r2SCAN+rVV10 gives the reaction CoCp2 → C10H9Co* + H* (by C-H scission, with the H going to the surface's N; CoCp2 = bis(cyclopentadienyl)cobalt) on bare TiN(100) (1.16 nm² cell) a Bader charge of the reacting Ti atom at the transition state of 1.89 e, a Bader charge of the reacting N atom at the transition state of -1.74 e, a Bader charge of the reacting C atom at the transition state of -0.43 e and a Bader charge of the reacting H atom at the transition state of 0.35 e.